DFT results

amorphous InGaZnO4 of low density (4.75 g/cm³), Ga atom (neighbours O at 1.92, 1.94, 1.99 and 1.99 Å; H at 1.66 Å; nearest metal Zn at 2.71 Å; 1.66 Å from the defect) at an O vacancy holding one H (charge -1; as H on metal; the missing O was bonded to 1 In, 1 Ga and 2 Zn; nearest metals Zn at 1.7 Å, Ga at 2.0 Å, Zn at 2.3 Å, In at 2.5 Å and Zn at 3.2 Å) by r2SCAN (remark: such values missed their lab check; a learned potential made the glass; it may ionize in a larger cell; metals trap two of the electrons, and in HSE06 such forms are almost never as stable as charge +1) => ⁷¹Ga quadrupole coupling constant (C_Q) 13.6 MHz, asymmetry parameter of the nuclear quadrupole interaction 0.36
reaction of adsorbed SiCH3 with adsorbed H to give adsorbed CH4 and adsorbed Si on the Si-terminated (10-12) surface of NbSi2 by optB88-vdW//rev-vdW-DF2 (remark: the same calculation in rev-vdW-DF2 missed its lab check) => Ea relative to separately adsorbed reactants 2.35 eV
hydrogenated amorphous SiCN with 39 atomic percent hydrogen (simulated as Si36N22C28H54), reaction Si-N + HCl → Si-Cl + H-N of one molecule with one Si-N bond, one typical site, r(Si–N) = 1.77 Å, CN of attacked Si = 3 N + 1 C, CN of leaving N = 3 Si, θ(Si–N–Si) = 118°, 122° from the reacting bond by r2SCAN+rVV10 (remark: not checked against measurements; the glass is a bond-switching model; the molecule is no longer intact at the start) => energy of the pre-reaction complex relative to the gas-phase molecule and the bare glass -0.51 eV
gaseous AlMe(nBu), name: butyl(methyl)aluminium by ωB97M-V//ωB97X-D3(BJ) (remark: not checked against measurements) => IP_vert 6.51 eV, vertical electron affinity 0.53 eV, adiabatic EA 1.01 eV, vertical detachment energy of the anion 1.23 eV
aqueous cleavage of the Si-O bond of Si(OH)2(O⁻)-OSiH3 (a cluster model of SiO2 in an alkali) by OH⁻, with 3 extra explicit water molecules and 1 M etchant, via an associative route by LC-ωPBE-D3(BJ)/SMD//B3LYP-D4 (remark: this method missed its lab check; continuum solvation is poor at so high a charge) => Gibbs free energy barrier at 25 °C (largest rise from the reactants or any preceding minimum) 61.0 kJ/mol, base-10 logarithm of the per-bond Eyring rate in s⁻¹ at 25 °C and an etchant concentration of 1 mol L⁻¹ 2.1
Si(111), with one F on each top Si atom, surface Si atom (bonded to 4 Si; 2.4 Å below the surface's top heavy atom; one of 9 alike) by PBEsol ΔSCF on r2SCAN+rVV10 geometries (remark: an idealized termination) => vacuum-referenced Si 2p3/2 core-level binding energy calibrated against one experimental peak 105.79 eV, ΔBE(Si 2p3/2) vs. the substrate peak -0.27 eV
transition state of the gas-phase reaction CoCp(CO)2 + SiH(NH2)3 → CoH(CO)2 + Si(NH2)3(cyclo[CHCHCHCHCH]), singlet path; second reactant: a molecular model of a hydride on nitride; surface modeled: silicon nitride by ωB97X-D3(BJ) (remark: another of the model's groups binds in the highest saddle, which may lie too low) => r_Co–C (breaking bond) 2.10 Å, Mayer bond order of the scissile cobalt–carbon bond 0.89, r_Si–H (breaking bond) 2.83 Å, Mayer bond order of the scissile silicon–hydrogen bond 0.00, length of the forming Co–H bond 1.49 Å, Mayer bond order between the bond-forming Co and H atoms 0.74
glassy Ga2O3, Ga atom (bonded to 4 O at 1.81 to 1.87 Å) (the higher in coupling of 2 such), quenched sample no. 1, free of defects by r2SCAN (remark: such values missed their lab check; a learned potential made the glass) => ⁷¹Ga quadrupole coupling constant (C_Q) 19.2 MHz, asymmetry parameter of the nuclear quadrupole interaction 0.77